BiLiSe2 (space group Fd-3m); HSE06 with spin-orbit coupling where it matters, over all directions; me*: 0.78 mₑ